First-principles data

Task: estimate the rev-vdW-DF2 result for cyclo[C(CH2)CHCHCHCH]/PtSi(011), Si-terminated (axes b < a < c).
Answer: d(C_ads–Si_surf), shortest 1.93 Å and length of the longest C-C bond within the adsorbed species 1.48 Å

Task: estimate the rev-vdW-DF2 result for CH2CCC on the Co/Si-terminated (100) surface of CoSi.
Answer: d(C_ads–Si_surf), shortest 1.82 Å, d(C_ads–Co_surf), shortest 1.99 Å, length of the longest C-C bond within the adsorbed species 1.48 Å and C–H bond length in the adsorbate 1.09 Å

Task: estimate the rev-vdW-DF2 result for adsorbed CH3CH2CH2CH on the silicon-terminated (210) surface of TiSi (indexed with b < c < a).
Answer: d(C_ads–Si_surf), shortest 1.89 Å, d(C_ads–Ti_surf), shortest 2.20 Å, d(H_ads–Ti_surf), shortest 2.00 Å, length of the longest C-C bond within the adsorbed species 1.53 Å and C–H bond length in the adsorbate 1.16 Å

Task: estimate the rev-vdW-DF2 result for CH3CC on Si-terminated Mo3Si(110).
Answer: d(C_ads–Si_surf), shortest 1.92 Å, d(C_ads–Mo_surf), shortest 2.09 Å, length of the longest C-C bond within the adsorbed species 1.50 Å and C–H bond length in the adsorbate 1.10 Å

Q: What does rev-vdW-DF2 give for CH3NC adsorbed on the ScSi (010) face terminated by scandium and silicon (c axis shortest, b axis longest)?
A: The d(C_ads–Si_surf), shortest is 1.89 Å, the d(C_ads–Sc_surf), shortest is 2.29 Å, the d(N_ads–Sc_surf), shortest is 2.22 Å, the longest carbon-nitrogen bond length in the adsorbate is 1.46 Å and the longest carbon-hydrogen bond length in the adsorbate is 1.11 Å.

Task: estimate the rev-vdW-DF2 result for CHCHCH on the Co/Si-terminated (110) surface of CoSi2.
Answer: d(C_ads–Si_surf), shortest 1.87 Å, d(C_ads–Co_surf), shortest 2.08 Å, longest carbon-hydrogen bond length in the adsorbate 1.10 Å and C-C bond length of the adsorbed species 1.42 Å

Q: What does rev-vdW-DF2 give for SiH3CH2CHCH2 on the Ni/Si-terminated (111) surface of NiSi (remark: some starts fell apart, so it may be short-lived)?
A: The d(C_ads–Si_surf), shortest is 1.94 Å, the C-C bond length of the adsorbed species is 1.54 Å, the C–Si bond length in the adsorbate is 1.90 Å and the longest silicon-hydrogen bond length in the adsorbate is 1.50 Å.

Q: What does rev-vdW-DF2 give for adsorbed CHCCHC on the silicon-terminated (210) surface of HfSi (indexed with b < c < a)?
A: The d(C_ads–Si_surf), shortest is 1.88 Å, the d(C_ads–Hf_surf), shortest is 2.20 Å, the length of the longest C-C bond within the adsorbed species is 1.44 Å and the C–H bond length in the adsorbate is 1.10 Å.